Computed values

- w-AlN, Mn_{Al}, uncharged, 4 unpaired e⁻: hybrid DFT (HSE06) nearest-neighbor Mn–N distance 1.91 Å, spring constant for stretching between manganese and the closest nitrogen atom 9.5 eV/Å², Mn–N distance (2nd to 4th nearest N atoms) 1.98 Å, Mn–N stretching force constant for the 2nd to 4th nearest N atoms 6.1 eV/Å²